Calculated properties

Calculations on GaIn$_3$Se$_2$S$_2$ (#160) (-1.5% biaxial strain in the (0001) plane) with PET-OMat-S+D3(BJ) (machine-learned potential) yield a ΔE vs. the undeformed cell of 3.378 meV per atom and a half-trace of the in-plane stress tensor (compression negative) of -1.448 GPa.